DFT results

When the (110) face of aluminium trifluoride (AlF3) (Cmcm, No. 63) is calculated with r²SCAN, the ionization energy is 10.5 eV. We ran r²SCAN on the (11-23) face of Ca2Hf7O16 (R-3, No. 148) and found that its ionization energy is 6.7 eV. When the (100) surface of PdNb2O6 (C2/c) is calculated with r²SCAN+U+rVV10, the ionization energy is 5.8 eV. We ran r²SCAN on the (100) surface of AgSbS (Pnma) and found that its ionization energy is 4.8 eV.